{"formula": "bare (111) facet of Cu2O", "case": "reaction Cu* + CH3OH(g) → Cu vacancy holding 1 H + Cu(OCH3)(g) at a top Cu atom (originally bonded to 1 O), 1.24 nm² slab cell", "xc": "rev-vdW-DF2//r²SCAN+rVV10", "remark": "r2SCAN+rVV10 missed its lab check on which materials etch; its electronic state is in doubt", "overall reaction energy per atom removed [eV]": 2.54}
{"formula": "TiN(111) ending in a complete oxygen layer at the would-be nitrogen sites, with every third O atom bonded to H", "case": "reaction O-H* + Ru(EtCp)(NC4H4) → O-Ru(EtCp)* + pyrrole (Ru(EtCp)(NC4H4) = (ethylcyclopentadienyl)(pyrrolyl)ruthenium), in-plane cell area 0.93 nm²", "xc": "RPBE//r²SCAN+rVV10", "remark": "not checked against measurements", "reaction energy (from the separated reactants to the separated products) [eV]": 0.73}
{"formula": "the gas-phase dissociative ionization e⁻ + PH2(iPr) → PH2⁺ + iPr + 2 e⁻", "xc": "ωB97M-V//ωB97X-D3(BJ)", "remark": "not checked against measurements", "thermochemical threshold energy at 0 K [eV]": 12.52}
{"formula": "oxygen vacancy in 3:2:1 amorphous In-Ga-Zn oxide (In:Ga:Zn cation ratio)", "case": "number of atoms: 174, sample index: 4", "xc": "DD-PBE0", "remark": "a learned potential made the glass; not checked against measurements; corrected for the glass's own relaxation; a lower path may be missing", "long-range migration barrier from the deepest site (charge +2) [eV]": 1.63}